Simulation summary

At the transition-state theory on r2SCAN+rVV10 level, the reaction Ru(EtCp)* + H2 → RuH* + EtCpH on a-HfO₂ at 6.7 OH nm⁻² with surface-bound O-Ru(EtCp)* from the Ru(EtCp)(dmpd) + O-H* ligand-exchange step with Hdmpd elimination (1.19 nm² supercell, gas pressure 10 Pa) (remark: not checked against measurements; from a constrained structure, not a true saddle; one patch of a glass that a learned potential made; the reference surface relaxed to a lower form; with estimated vibrations) shows an activation energy of the reaction from the adsorbed state, from the local Arrhenius slope at 250 °C of 0.64 eV, a log10 of the forward prefactor in s⁻¹ at 250 °C, with the adsorbed state as the initial state of 12.8, a log10 of the rate constant from the adsorbed state in s⁻¹ at 250 °C of 6.7 and a log10 of the reaction probability at 250 °C of -26.8. At the transition-state theory on r2SCAN+rVV10 level, the reaction O-H* + HfCl4 → O-HfCl3* + HCl at a full inhibitor layer of bis(dimethylamino)dimethylsilane (bound by SiMe2(NMe2)2 + H* → SiC4H12N* + C2H7N; 2.0 per nm²), less one molecule per cell, on amorphous MoO3 with 4.1 OH per nm² (a model of molybdenum's native oxide) (1.46 nm² cell, gas at 10 Pa) (remark: not checked against measurements; an unconfirmed saddle; one patch of a glass that a learned potential made; with estimated vibrations) shows an activation energy of the reaction from the adsorbed state, from the local Arrhenius slope at 250 °C of 0.46 eV, a log10 of the forward prefactor in s⁻¹ at 250 °C, with the adsorbed state as the initial state of 13.1, a log10 of the rate constant from the adsorbed state in s⁻¹ at 250 °C of 8.6, a log10 of the back-reaction rate constant in s⁻¹ at 250 °C of 12.2 and a log10 of the reaction probability at 250 °C of 0.0. At the transition-state theory on optB88-vdW//r2SCAN+rVV10 level, the reaction MoCl5 → MoCl5* (between the inhibitors) at a full inhibitor layer of butanethiol (bound by BuSH → C4H9S* + ½ H2; 6.1 per nm²), less one molecule per cell, on bare W(110) surface (1.48 nm² supercell, gas pressure 10 Pa) (remark: not checked against measurements; from a constrained structure, not a true saddle; the adsorbed precursor is ionized, so this holds only at about one per cell; the inhibitors move aside, over an unknown barrier; the reference layer relaxed to a lower form; the top may be a constrained point on the way into the layer; with estimated vibrations) shows an activation energy of the reaction from the adsorbed state, from the local Arrhenius slope at 400 °C of 0.75 eV and a log10 of the rate constant from the adsorbed state in s⁻¹ at 400 °C of 6.5. According to transition-state theory on r2SCAN+rVV10, the reaction Ru(dmpd)* + H2 → RuH(dmpd)* + H* (with that H on an atom that held the fragment) on hydroxylated monoclinic ZrO2(-111), with 4.5 bridging OH per nm², carrying the product of O-H* + Ru(dmpd)2 → O-Ru(dmpd)* + Hdmpd (1.33 nm² supercell, gas pressure 10 Pa) (remark: not checked against measurements; includes a rearrangement of the surface; the precursor's own reaction is doubtful) has an activation energy of the reaction from the adsorbed state, from the local Arrhenius slope at 250 °C of 0.87 eV, a log10 of the forward prefactor in s⁻¹ at 250 °C, with the adsorbed state as the initial state of 13.8, a log10 of the rate constant from the adsorbed state in s⁻¹ at 250 °C of 5.4 and a log10(forward TOF / s⁻¹) at 250 °C, without the back reaction of -1.6. At the transition-state theory on optB88-vdW//r2SCAN+rVV10 level, the reaction O-H* + Mn(iPr-amd)2 → O-Mn(iPr-amd)* + HiPr-amd (Mn(iPr-amd)2 = bis(N,N'-diisopropylacetamidinato)manganese) at a full inhibitor layer of (dimethylamino)trimethylsilane (bound by SiMe3(NMe2) + H* → SiC3H9* + C2H7N; 2.8 per nm²) on amorphous SiO2 with 4.1 OH per nm² (1.45 nm² cell, gas at 10 Pa) (remark: not checked against measurements; a higher saddle may lie on the way; one patch of a glass that a learned potential made; the slab has a lower form; with estimated vibrations) shows an activation energy of the reaction from the adsorbed state, from the local Arrhenius slope at 250 °C of 3.17 eV, a log10 of the rate constant from the adsorbed state in s⁻¹ at 250 °C of -21.3, a log10 of the back-reaction rate constant in s⁻¹ at 250 °C of -0.1 and a log10 of the reaction probability at 250 °C of -29.9. At the transition-state theory on r2SCAN+rVV10 level, the reaction [C4H9S]* + Hf(NMe2)4 → NMe2* + [C4H9S]Hf(NMe2)3 (Hf(NMe2)4 = tetrakis(dimethylamido)hafnium) at a full inhibitor layer of butanethiol (bound by BuSH + NH2* → C4H9S* + NH3; 3.4 per nm²) on Si(100)-(2×1):NH₂,H (one pair per dimer, NH₂ confined to one side of the dimer row) (1.18 nm² supercell, gas pressure 10 Pa) (remark: not checked against measurements; with estimated vibrations) shows an activation energy of the reaction from the adsorbed state, from the local Arrhenius slope at 250 °C of 2.19 eV, a log10 of the forward prefactor in s⁻¹ at 250 °C, with the adsorbed state as the initial state of 9.9, a log10 of the rate constant from the adsorbed state in s⁻¹ at 250 °C of -11.2, a log10 of the back-reaction rate constant in s⁻¹ at 250 °C of -10.8 and a log10 of the reaction probability at 250 °C of -25.0. At the transition-state theory on optB88-vdW//r2SCAN+rVV10 level, the reaction Mo(cht)(CO)3 → C10H7MoO3* + H* (by C-H scission, on the surface's metal atoms; Mo(cht)(CO)3 = tricarbonyl(cycloheptatriene)molybdenum) at a full inhibitor layer of 3-hexyne (bound by hexyne → C6H9* + ½ H2; 2.8 per nm²) on clean TiN(100) surface (1.78 nm² supercell, gas pressure 10 Pa) (remark: not checked against measurements; with estimated vibrations) shows an activation energy of the reaction from the adsorbed state, from the local Arrhenius slope at 250 °C of 2.37 eV, a log10 of the rate constant from the adsorbed state in s⁻¹ at 250 °C of -12.1 and a log10 of the reaction probability at 250 °C of -23.5. At the transition-state theory on r2SCAN+rVV10 level, the reaction [C4H9O3P]H* + Hf(NMe2)4 → [C4H9O3P]Hf(NMe2)3* + HNMe2 (Hf(NMe2)4 = tetrakis(dimethylamido)hafnium) at a full inhibitor layer of butylphosphonic acid (bound by BuPO3H2 → PC4H10O3* + H*; 3.8 per nm²), less one molecule per cell, on bare C54-phase TiSi₂(001) (1.57 nm² supercell, gas pressure 10 Pa) (remark: not checked against measurements; from a constrained structure, not a true saddle; the slab has a lower form; the true top may be higher; with estimated vibrations) shows an activation energy of the reaction from the adsorbed state, from the local Arrhenius slope at 250 °C of 0.08 eV, a log10 of the rate constant from the adsorbed state in s⁻¹ at 250 °C of 7.3 and a log10 of the reaction probability at 250 °C of -5.2. At the transition-state theory on r2SCAN+rVV10 level, the reaction CoCp2 → C10H9Co* + H* (by C-H scission; CoCp2 = bis(cyclopentadienyl)cobalt) at a full inhibitor layer of aniline (bound by aniline → C6H6N* + ½ H2; 1.9 per nm²), less one molecule per cell, on bare Ru(0001) surface (1.57 nm² supercell, gas pressure 10 Pa) (remark: not checked against measurements; with estimated vibrations) shows an activation energy of the reaction from the adsorbed state, from the local Arrhenius slope at 250 °C of 0.33 eV, a log10 of the forward prefactor in s⁻¹ at 250 °C, with the adsorbed state as the initial state of 13.1, a log10 of the rate constant from the adsorbed state in s⁻¹ at 250 °C of 9.9, a log10 of the back-reaction rate constant in s⁻¹ at 250 °C of 5.3 and a log10 of the reaction probability at 250 °C of 0.0. At the transition-state theory on rev-vdW-DF2//r2SCAN+rVV10 level, the reaction [C4H9O3P]H* + MoO2Cl2 → [C4H9O3P]MoOCl2(OH)* at a full inhibitor layer of butylphosphonic acid (bound by BuPO3H2 → PC4H10O3* + ½ H2; 5.4 per nm²), less one molecule per cell, on bare Co(0001) (1.47 nm² cell, gas at 10 Pa) (remark: not checked against measurements; from a constrained structure, not a true saddle; the top may be a constrained point on the way into the layer; with estimated vibrations) shows an activation energy of the reaction from the adsorbed state, from the local Arrhenius slope at 400 °C of 0.98 eV, a log10 of the rate constant from the adsorbed state in s⁻¹ at 400 °C of 4.9, a log10 of the back-reaction rate constant in s⁻¹ at 400 °C of 3.8 and a log10(forward TOF / s⁻¹) at 400 °C, without the back reaction of -3.5. According to transition-state theory on HSE06-D3(BJ)//r2SCAN+rVV10, the reaction [C6H5N]H* + Hf(NMe2)4 → [C6H5N]Hf(NMe2)3* + HNMe2 (Hf(NMe2)4 = tetrakis(dimethylamido)hafnium) at a full inhibitor layer of aniline (bound by aniline + OH* → C6H6N* + H2O; 3.3 per nm²) on hydroxyl-covered hexagonal La₂O₃(0001) (OH coverage 10.0 nm⁻²) (1.20 nm² supercell, gas pressure 10 Pa) (remark: not checked against measurements; a higher saddle may lie on the way; an unconfirmed saddle; other bonds change too; the slab has a lower form; the surface has many forms, and lower ones may exist; the true top may be higher; with estimated vibrations) has an activation energy of the reaction from the adsorbed state, from the local Arrhenius slope at 250 °C of 1.67 eV, a log10 of the rate constant from the adsorbed state in s⁻¹ at 250 °C of -5.6 and a log10 of the reaction probability at 250 °C of -21.5. At the transition-state theory on r2SCAN+rVV10 level, the reaction C4H7O2* + H2 → nPrCOOH + H* at a full inhibitor layer of butanoic acid (bound by nPrCOOH → C4H7O2* + ½ H2; 6.1 per nm²) on bare Cu(111) surface (1.48 nm² supercell, gas pressure 10 Pa) (remark: this method missed its lab check on layers' densities and losses) shows an activation energy of the reaction from the adsorbed state, from the local Arrhenius slope at 250 °C of 0.64 eV, a log10 of the forward prefactor in s⁻¹ at 250 °C, with the adsorbed state as the initial state of 12.9, a log10 of the rate constant from the adsorbed state in s⁻¹ at 250 °C of 6.8, a log10 of the back-reaction rate constant in s⁻¹ at 250 °C of 7.3, a k_B T² d ln k_des/dT for the gaseous product at 250 °C of 0.56 eV and a log10 A (s⁻¹) for desorption of the gaseous product at 250 °C of 18.3. According to transition-state theory on r2SCAN+rVV10, the reaction MoOCl3* + H2 → MoHOCl2* + HCl on amorphous Ta₂O₅ at 4.7 OH per nm² with surface O-MoOCl₃* formed via O-H* + MoOCl₄ → O-MoOCl₃* + HCl (1.27 nm² supercell, gas pressure 10 Pa) (remark: not checked against measurements; a lower path may exist; one patch of a glass that a learned potential made; the precursor's own reaction is doubtful; the slab has a lower form) has an activation energy of the reaction from the adsorbed state, from the local Arrhenius slope at 250 °C of 0.96 eV, a log10 of the forward prefactor in s⁻¹ at 250 °C, with the adsorbed state as the initial state of 10.4, a log10 of the rate constant from the adsorbed state in s⁻¹ at 250 °C of 1.2, a log10 of the back-reaction rate constant in s⁻¹ at 250 °C of 8.8 and a log10 of the reaction probability at 250 °C of -11.9. At the transition-state theory on optB88-vdW//r2SCAN+rVV10 level, the reaction MoF6 → MoF5* + F* (with one of the surface's O pulled off it and onto the Mo) on a-InGaZnO₄ with a surface OH coverage of 6.9 per nm² (1.16 nm² supercell, gas pressure 10 Pa) (remark: r2SCAN+rVV10 missed its lab check on sticking probabilities; a lower, reacted state exists; an approximate top, which may be no true saddle; includes a rearrangement of the surface; one patch of a glass that a learned potential made; other bonds change too; the saddle covers only part of the step; the saddle may be that of another motion; the slab has a lower form; with estimated vibrations) shows an activation energy of the reaction from the adsorbed state, from the local Arrhenius slope at 250 °C of 0.06 eV, a log10 of the rate constant from the adsorbed state in s⁻¹ at 250 °C of 12.8 and a log10(forward TOF / s⁻¹) at 250 °C, without the back reaction of 4.2. According to transition-state theory on r2SCAN+rVV10, the reaction N-H* + Si(NCO)4 → N-Si(NCO)3* + HNCO on amorphous Si3N4 with 4.3 NH2 and 4.3 NH per nm² (1.16 nm² cell, gas at 10 Pa) (remark: this method missed its lab check on sticking probabilities; its edge-sharing tetrahedra may be unusually reactive; one patch of a glass that a learned potential made; the slab has a lower form) has an activation energy of the reaction from the adsorbed state, from the local Arrhenius slope at 250 °C of 0.41 eV, a log10 of the forward prefactor in s⁻¹ at 250 °C, with the adsorbed state as the initial state of 11.1, a log10 of the rate constant from the adsorbed state in s⁻¹ at 250 °C of 7.2, a log10 of the back-reaction rate constant in s⁻¹ at 250 °C of 2.9 and a log10 of the reaction probability at 250 °C of -3.8. At the transition-state theory on r2SCAN+rVV10 level, the reaction [C4H9S]* + HfCl4 → Cl* + [C4H9S]HfCl3 at a full inhibitor layer of butanethiol (bound by BuSH → C4H9S* + ½ H2; 7.0 per nm²) on bare Rh(111) (0.99 nm² cell, gas at 10 Pa) (remark: not checked against measurements; an inhibitor lifts off the surface, over an unknown barrier; from a constrained structure, not a true saddle; r2SCAN+rVV10's magnetism here may be an artefact; with estimated vibrations) shows an activation energy of the reaction from the adsorbed state, from the local Arrhenius slope at 250 °C of 3.68 eV, a log10 of the forward prefactor in s⁻¹ at 250 °C, with the adsorbed state as the initial state of 12.1, a log10 of the rate constant from the adsorbed state in s⁻¹ at 250 °C of -23.3 and a log10 of the reaction probability at 250 °C of -37.9. At the transition-state theory on optB88-vdW//r2SCAN+rVV10 level, the reaction [C7H15F3NSi]* + MoCl5 → Cl* + [C7H15F3NSi]MoCl4* at a full inhibitor layer of (dimethylamino)dimethyl(3,3,3-trifluoropropyl)silane (bound by SiMe2(C2H4CF3)(NMe2) → SiC7H15NF3* + ½ H2; 2.0 per nm²) on bare Mo(110) (1.54 nm² cell, gas at 10 Pa) (remark: not checked against measurements; from a constrained structure, not a true saddle; the adsorbed precursor is ionized, so this holds only at about one per cell; the top may be a constrained point on the way into the layer; with estimated vibrations) shows an activation energy of the reaction from the adsorbed state, from the local Arrhenius slope at 400 °C of 0.66 eV and a log10 of the rate constant from the adsorbed state in s⁻¹ at 400 °C of 7.3. According to transition-state theory on rev-vdW-DF2//r2SCAN+rVV10, the reaction EtOH → OEt* + H* (by O-H scission, on the surface's metal atoms; EtOH = ethanol) on bare cubic TaN(100), distorted (1.54 nm² cell, gas at 10 Pa) (remark: this method missed its lab check on sticking probabilities; a structure isn't fully relaxed; its electronic state is in doubt; the ideal slab's distortion is peculiar to this cell) has an activation energy of the reaction from the adsorbed state, from the local Arrhenius slope at 250 °C of 0.54 eV, a log10 of the rate constant from the adsorbed state in s⁻¹ at 250 °C of 7.8, a log10 of the back-reaction rate constant in s⁻¹ at 250 °C of -4.3 and a log10 of the reaction probability at 250 °C of -0.2. At the transition-state theory on r2SCAN+rVV10 level, the reaction Ru(tmm)(CO)3 → Ru(tmm)(CO)2* + CO (Ru(tmm)(CO)3 = tricarbonyl(trimethylenemethane)ruthenium) at a full inhibitor layer of (dimethylamino)trimethylsilane (bound by SiMe3(NMe2) → SiMe3(NMe2)*; 0.9 per nm²) on a-Al₂O₃ with 7.2 F/nm² (1.11 nm² supercell, gas pressure 10 Pa) (remark: not checked against measurements; one patch of a glass that a learned potential made; the slab has a lower form; with estimated vibrations) shows an activation energy of the reaction from the adsorbed state, from the local Arrhenius slope at 250 °C of 1.82 eV, a log10 of the forward prefactor in s⁻¹ at 250 °C, with the adsorbed state as the initial state of 13.9, a log10 of the rate constant from the adsorbed state in s⁻¹ at 250 °C of -3.7, a log10 of the back-reaction rate constant in s⁻¹ at 250 °C of 12.9 and a log10 of the reaction probability at 250 °C of -13.6.